Calculations on CsPd2H (space group Fd-3m) with DFT-PBEsol yield a G_Hill of 20.32 GPa, a Young's modulus E in the Hill approximation of 55.42 GPa, a C11 of 88.38 GPa, a C12 of 57.48 GPa and a C44 of 24.42 GPa.
Calculations on Zr4AlC2Sb (space group P-6m2) with mBEEF yield a density of states N(E) averaged over approximately EF ± 0.2 eV of 0.356 states/eV per atom.